RPBE ΔSCF on r2SCAN+rVV10 geometries predicts that an F atom (bonded to Ta) of intact adsorbed TaF5 on clean Mo(110) (adsorbed at a surface density of 0.89 × 10¹⁴ per cm²) (remark: not checked against measurements; partly dissociated, with a bond stretched by over 18%) has a core-level F 1s binding-energy shift (relative to F bonded to Ta in gaseous TaF5, a mean over 5 such atoms, after adding the adsorbate-free surface's work function) of -3.80 eV.
rev-vdW-DF2//r2SCAN+rVV10 predicts that the etch step (*Si)2(*SiH)GeF + HF(g) → (*Si)2GeF2 + *SiH2 (HF breaking the Ge-Si dimer bond) on Si0.5Ge0.5(100)-(2×1) with one H per dimer atom (initial bond lengths at one Ge site: Ge–F 1.76 Å, Ge–Si 2.40, 2.41, 2.45 Å, cell area 1.22 nm²) (remark: r2SCAN+rVV10 missed its lab check on barriers; one random arrangement of the alloy) has an activation barrier (from the adsorbed state) of 1.53 eV.
HSE06 on r2SCAN+rVV10 geometries gives the zinc-blende phase of Al0.75Sc0.25N in which silicon substitutes for 8.33% of the cations and carbon for 8.33% of the anions (relaxed lattice parameters and positions (zero stress), one Al32Sc12Si4C4N44 SQS, no configurational averaging) (remark: not checked against measurements) an energy relative to the wurtzite phase of 107.2 meV per formula unit.
r2SCAN-D4//ωB97X-D3(BJ) gives the gas-phase dissociation Ti(OtBu)4 → Ti(OtBu)3 + OtBu (remark: not checked against measurements) a bond dissociation energy at 0 K of 4.27 eV.
r2SCAN with HSE06 band edges gives a copper dopant on a lanthanum site (CuLa) in A-La2O3 (remark: less sure for a partly filled d or f shell; r2SCAN misplaces the host's 4f levels; the host's gap may be too narrow; this method missed its lab check) a transition level above valence band (-1/-2) of 2.46 eV and a transition level below conduction band (-1/-2) of 2.83 eV.
optB88-vdW on rev-vdW-DF2 geometries gives an ordered monolayer of the thiol C8H18S (R-SH → RS* + ½ H2, R = octyl) on clean Nb(110) (Γ = 5.21 molecules nm⁻², 2/cell) (remark: not checked against measurements; noisy by about 0.05 eV) a work function of the uncoated surface of 4.72 eV.
r2SCAN ΔSCF predicts that a Zn atom (neighbours O at 1.94, 2.00, 2.09 and 2.20 Å; H at 1.81 Å; nearest metal Zn at 2.82 Å; 1.81 Å from the defect) at interstitial H (charge -1; as H on metal; nearest metals Zn at 1.8 Å, Ga at 1.8 Å, Zn at 2.2 Å, Zn at 2.5 Å and Zn at 2.7 Å) in amorphous In-Ga-Zn oxide (In:Ga:Zn = 1:1:4) (remark: not checked against measurements; a learned potential made the glass; usually not the lowest form at this charge; without the cell's charged background, about 0.2 eV higher per unit of positive charge) has a core-level Zn 2p binding-energy shift (relative to its element's mean in the defect-free film) of 0.10 eV.
r2SCAN-D4//ωB97X-D3(BJ) predicts that the precursor complex in the gas-phase ligand metathesis of TiH3Cl with AlH3 giving TiH4 and AlH2Cl (singlet spin state) (remark: not checked against measurements) has an enthalpy at 298 K relative to the separated reactants of -190.3 kJ/mol.
G0W0@ωB97X-D3(BJ)//ωB97X-D3(BJ) predicts that gaseous SiH3(iPr) (name: isopropylsilane) has a binding energy of occupied level 1 (counted from the highest, with levels of like energy grouped) of 10.7 eV, a binding energy of occupied level 2 (counted from the highest, with levels of like energy grouped) of 12.1 eV, a binding energy of occupied level 3 (counted from the highest, with levels of like energy grouped) of 12.5 eV, a binding energy of occupied level 4 (counted from the highest, with levels of like energy grouped) of 12.7 eV, a binding energy of occupied level 5 (counted from the highest, with levels of like energy grouped) of 13.9 eV and a binding energy of occupied level 6 (counted from the highest, with levels of like energy grouped) of 14.4 eV.
optB88-vdW on rev-vdW-DF2 geometries predicts that an ordered monolayer of the silanetriol C12H25F3O3Si (O-H* + R-Si(OH)3 → O-Si(OH)2R* + H2O, R = 12,12,12-trifluorododecyl) on β-Si3N4(0001) surface with 6.0 OH/nm² and 6.0 NH/nm² (remark: this kind of calculation missed its lab check; the silanes aren't cross-linked) has a packing density with the lowest energy per molecule (out of 2 and 4) of 2.00 molecules/nm².
r2SCAN on HSE06 geometries gives the nitrogen-magnesium pair (NC–MgSi) in 4H-SiC (4H polytype, charge 0, spin 1/2, on the hexagonal site of C and the quasi-cubic site of Si, about C1 symmetry, nucleus: C with 4 Si at 1.88 to 1.90 Å, 2.88 Å from the atom with the most spin, the higher in isotropic coupling's size of 2 such) (remark: in a test radical the isotropic part was over 25% off the all-electron value) an isotropic ¹³C hyperfine coupling a of 16.0 MHz and an axial ¹³C hyperfine coupling b (A∥ = a + 2b) of 7.03 MHz.
r2SCAN predicts that an O atom (bonded to 4 Ga; 3.82 Å from the defect) at interstitial H (charge +1; as a hydroxyl; nearest metals Ga at 2.4 Å, Ga at 2.5 Å, Ga at 2.8 Å, Ga at 3.0 Å and Ga at 3.1 Å) in a-Ga2O3 (remark: not checked against measurements; a learned potential made the glass; includes a lasting rearrangement of the glass; without the cell's charged background, about 0.2 eV higher per unit of positive charge; with the core hole its sign may differ) has an initial-state O 1s binding-energy shift (relative to its element's mean in the defect-free film) of -0.01 eV and an initial-state O 1s binding-energy shift (relative to the same atom without the defect) of 0.15 eV.
r2SCAN gives an O atom (bonded to 2 In, 1 Ga and 1 Zn; 2.96 Å from the defect) at an O vacancy holding two H (charge 0; as two H on metals; the missing O was bonded to 1 In, 1 Ga and 2 Zn; nearest metals In at 2.1 Å, Zn at 2.1 Å, Zn at 2.1 Å, Ga at 2.5 Å and Zn at 3.4 Å) in a-In–Ga–Zn–O with cation ratio In:Ga:Zn = 1:1:2 (remark: not checked against measurements; a learned potential made the glass; with the core hole its sign may differ) an initial-state O 1s binding-energy shift (relative to its element's mean in the defect-free film) of 0.54 eV and an initial-state O 1s binding-energy shift (relative to the same atom without the defect) of 0.10 eV.
r2SCAN+rVV10 gives HBr/Cl-covered GaN(0001), 3 Cl per 4 top Ga (intact molecule, surface coverage 0.95 nm^-2) (remark: not checked against measurements; the slab has an unscreened polarization field) an adsorption energy (negative if bound) of -0.20 eV.
r2SCAN+rVV10 predicts that perovskite SrHfO3 with 2 K on the Sr site and 1 O vacancy in 8 formula units (cell relaxed to zero stress, most favorable configuration found, in space group Pm, pseudocubic coordinate system with a ≤ b ≤ c) (remark: this method missed its lab check) has a soft-mode frequency along a of 229 cm-1, a soft-mode frequency along b of 229 cm-1, a soft-mode frequency along c of 135 cm-1, a soft-mode share of the ionic permittivity along a of 0.11, a soft-mode share of the ionic permittivity along b of 0.16 and a soft-mode share of the ionic permittivity along c of 0.13.
HSE06 at r2SCAN's lattice predicts that a carbon dopant on an oxygen site (CO) in ferroelectric orthorhombic HfO2 (q = -2, 4-coordinate O site, point group C1) has a mean distance from C to 4 Hf neighbours (for the defect's C) of 2.100 Å.
LAK on r2SCAN geometries gives anatase TiO2 (I41/amd) doped with Zr on 1.56% of the Ti sites (4.6×10²⁰ cm⁻³) (non-SOC calculation, ordered array of neutral impurities, host at its undoped r2SCAN lattice constants) (remark: not checked against measurements) a number of free carriers per dopant in the host's bands of 0.00.
ωB97M-V//ωB97X-D3(BJ) gives gaseous Ni(CO)3(py) (name: tricarbonyl(pyridine)nickel) (remark: not checked against measurements) an adiabatic electron affinity (the anion is in loosely held pieces) of 0.56 eV and an anion vertical detachment energy (the anion is in loosely held pieces) of 1.33 eV.
r2SCAN on HSE06 geometries gives an oxygen–germanium divacancy (VO–VGe) in alpha-quartz GeO2 in P3_121 (q = +1, S = 1/2, approximately C1 symmetry) a net spin on all the Ge atoms of -0.01 electrons and a net spin on all the O atoms of 1.01 electrons.
RPBE gives C diffusion in the Σ9 symmetric tilt grain boundary of fcc Ir with (114) boundary plane and [1-10] tilt axis (remark: the same calculation in r2SCAN missed its lab check) an activation energy including any defect formation (along [1-10]) of 0.64 eV, an activation energy including any defect formation (along [22-1]) of 2.12 eV, an activation energy in the easiest direction minus the bulk's of -0.85 eV and an activation energy in the easiest direction minus the bulk's, plus the segregation energy of -2.41 eV.
r2SCAN + T-matrix and Boltzmann transport predicts that a palladium dopant on an aluminum site (PdAl) in wurtzite AlN (defects of charge -3 at 1×10²⁰ cm⁻³, no scattering by free electrons or holes, mean over crystal directions) (remark: this method missed its lab check on dopants that give free carriers; the defect's scattering is probably a little low) has a reduction of the lattice thermal conductivity at 300 K of 73 % and an added thermal resistivity at 300 K of 8.0 m K/kW.
PBEsol + non-self-consistent spin-orbit coupling on rescaled r2SCAN geometries predicts that a free-standing (110) slab, 0.42 nm thick, of cubic PtAl2 in Fm-3m (2-monolayer film, J ∥ [001], 300 K) (remark: not checked against measurements) has a ballistic conductance per width of 4.47 G₀/nm, a ballistic conductance per cross-sectional area of 0.830 ×10¹⁵ S/m², a ratio to the bulk's ballistic conductance per area of 0.955 and a ratio to the bulk's conductivity (at the same constant relaxation time) of 0.538.
LAK on r2SCAN geometries gives an O atom (neighbours Ga at 1.84 Å (which has 4 O), In at 2.12 Å (4 O), In at 2.18 Å (5 O); 3.22 Å from the defect) at an O vacancy with one H 2.3 Å away (charge 0; as H on metal; the missing O was bonded to 4 In; the metals nearest to the vacant site are In at 1.9 Å, In at 2.3 Å, In at 2.6 Å, In at 2.8 Å and In at 3.5 Å) in amorphous In-Ga-Zn oxide (In:Ga:Zn = 2:1:1) (remark: not checked against measurements; a learned potential made the glass; this form is never the stable one in HSE06) an isotropic ¹⁷O hyperfine coupling of -61.8 MHz, a principal ¹⁷O hyperfine value (smallest in size) of -52.0 MHz, a principal ¹⁷O hyperfine value (middle in size) of -52.1 MHz and a principal ¹⁷O hyperfine value (largest in size) of -81.2 MHz.
PW6B95-D3(BJ)//ωB97X-D3(BJ) gives the vapor-phase conversion of TaH3I2 and SiH4 into TaH4I and SiH3I by exchange of ligands (remark: not checked against measurements) a reaction enthalpy at 298 K of 119.5 kJ/mol.
HSE06-D3(BJ)//r2SCAN+rVV10 gives the reaction O-H* + SiHMe3 → O-SiMe3* + H2 (first ligand exchange) on α-cristobalite SiO2(101) slab with 4.9 single Si–OH groups per square nanometer of surface (simulation cell of area 1.63 nm²) (remark: not checked against measurements) an adsorption energy before reaction (negative if bound) of -0.49 eV, a reaction energy (from the separated reactants to the separated products) of -1.34 eV, a reaction energy (from the separated reactants to the adsorbed products, before desorption) of -1.42 eV and a desorption energy of the gaseous product of 0.09 eV.
B3LYP-D4/C-PCM with no outer waters predicts that aqueous-phase [Ge(C4H4O6)(H2O)] (distorted trigonal pyramidal, singlet, ligand bound by 1 alcohol O and 1 carboxyl O, protonated at alcohol O and carboxyl O; ligand, in any protonation state: L-tartrate) has a O-H bond length of the most positive H of 0.973 Å, a zero-point energy of 309.4 kJ/mol and a coordination number of Ge of 3.
r2SCAN predicts that an N dangling bond (backed by three Ga) near the interface of Al2O3 on GaN(0001) (1.0 Å into the GaN from interface 2, the N face, (000-1), of GaN against Al2O3, total charge 0, reaction: N• + H2 → N-H + H) (remark: one path at one site in one model; the top is that of the reactants' approach, before the bond breaks; not checked against measurements) has an energy of the transition state relative to the neutral dangling bond alone and H2 in the gas of 0.48 eV.
PBEsol ΔSCF on r2SCAN+rVV10 geometries predicts that a Cl atom (in Cl3Si; bonded to Si; Cl-Si 2.03 Å; one of 2 alike) of the adsorbed product of the step Si2Cl6 → SiCl3* + SiCl3* (SiCl3 = trichlorosilyl) on clean MgO(100) surface (adsorbed at a surface density of 0.71 × 10¹⁴ per cm²) (remark: not checked against measurements; the product may have lower forms) has a core-level Cl 2p3/2 binding-energy shift (relative to Cl bonded to Si in gaseous Si2Cl6) of -1.52 eV.
r2SCAN+rVV10//rev-vdW-DF2 predicts that atomic H coadsorbed with a pre-existing O adlayer (11.7 atoms nm⁻²) on Si-terminated NbSi2(10-12) (A = 1.53 nm²) (remark: the same calculation in rev-vdW-DF2 missed its lab check on clean surfaces; the surface itself rearranges; the layer has a lower arrangement that the search missed; may include a further rebuilding of the surface) has a formation energy (against H2(g)) of -0.26 eV and a change in adsorption energy from the clean surface (positive if weaker) of 0.28 eV.
r2SCAN+rVV10 predicts that orthorhombic antipolar HfO2 (space group No. 61, Pbca) containing lanthanum on 6.25% of its cation sites and charge-balancing oxygen vacancies on 1.56% of its O sites (epitaxially strained to the (001) plane of the polar phase at -2% biaxial strain, in its own lowest-energy orientation, single Hf30La2O63 SQS) has a mean Bader charge of La of 2.13 e, a mean Bader charge of Hf of 2.72 e and a mean Bader charge of O of -1.36 e.
B3LYP-D4/C-PCM with 12 explicit outer waters predicts that aqueous-phase [Mo(C2H3O2)(OH)3(H2O)2] (octahedral, triplet, ligand bound by 1 carboxyl O; ligand, in any protonation state: acetate) has a mean bond length from Mo to the ligand's carboxyl O of 2.067 Å, a mean bond length from Mo to hydroxide of 1.951 Å, a mean bond length from Mo to water of 2.232 Å, a number of hydrogen bonds donated to the outer waters of 6 and a number of hydrogen bonds accepted from the outer waters of 6.
r2SCAN predicts that a Zn atom (bonded to 4 O; 3.31 Å from the defect) at interstitial H (charge -1; as H on metal; nearest metals Zn at 1.6 Å, Zn at 1.8 Å, Ga at 2.5 Å, Zn at 3.1 Å and Zn at 3.3 Å) in a-In–Ga–Zn–O with cation ratio In:Ga:Zn = 1:3:6 (remark: not checked against measurements; a learned potential made the glass; usually not the lowest form at this charge; without the cell's charged background, about 0.2 eV higher per unit of positive charge; with the core hole its sign may differ) has an initial-state Zn 1s binding-energy shift (relative to its element's mean in the defect-free film) of -0.02 eV and an initial-state Zn 1s binding-energy shift (relative to the same atom without the defect) of 0.18 eV.